DFT results

| crystal | symmetry | case | method | remark | result | experiment |
|---|---|---|---|---|---|---|
| SiGe | Pmm2 | +3% biaxial strain in the (001) plane | rev-vdW-DF2 | doubtful | strain energy per atom 15.92 meV/atom | - |
| PtSi4 | P4/nbm | [100] axis strained uniaxially by -1.5% | PBE | - | lattice parameter c 4.639 Å; calculated density 6.718 g/cm^3; mean nearest-neighbour distance 2.500 Å; shortest Si nearest-neighbour distance 2.500 Å; maximum first-shell Si–neighbour separation r_max 3.155 Å; mean transverse normal strain 0.540 % | - |
| MgNi2Si | P63/mmc | - | vdW-DF-cx | - | density of states N(E) averaged over approximately E_F ± 0.2 eV 0.533 states/eV per atom | - |
| SnReTe4 | P-6m2 | - | rSCAN | - | density of states N(E) averaged over approximately E_F ± 0.2 eV 0.654 states/eV per atom | - |
| Zr2TiGeO8 | Cm | -1.2% isotropic strain within the (010) plane | PBEsol | - | theoretical bandgap energy 3.01 eV | - |
| Na3AlP2 | C2/c | - | r2SCAN | - | lattice constant a 9.018 Å; b lattice parameter 13.16 Å; lattice parameter c 5.989 Å; calculated density 1.973 g/cm^3; mean nearest-neighbour distance 2.630 Å; β angle of the conventional unit cell 131.6 degrees | Na3AlP2 (orthorhombic, Ibam): density = 1.94 g/cm³ (X-ray density) |
| Cd3ZnTe2Se2 | Cmm2 | +1% isotropic strain within the (010) plane | PBE | - | theoretical E_g (direct) 0.436 eV | - |
| MoRe2O9 | P4/mmm | +1% isotropic strain within the (100) plane | PBEsol | - | atomic volume 13.7 Å³ per atom | - |
| TaWMo2C4 | P-6m2 | - | PET-MAD-S 1.6 (machine-learned potential) | - | G_VRH 75.48 GPa; Young's modulus (Voigt–Reuss–Hill average) 206.6 GPa | - |
| LaBiGa2O6 | P-3m1 | - | vdW-DF2 | doubtful: it includes the strain energy of another functional's geometry | formation enthalpy -2.19 eV atom⁻¹ | - |
| Ga3P2As | F222 | - | PBE | - | lattice constant a 5.581 Å; b lattice parameter 5.583 Å; lattice parameter c 16.76 Å; calculated density 4.401 g/cm^3; mean nearest-neighbour distance 2.408 Å | - |
| WSn3STe7 | Pm | - | r2SCAN | doubtful: it includes the strain energy of another functional's geometry | formation enthalpy -0.11 eV atom⁻¹ | - |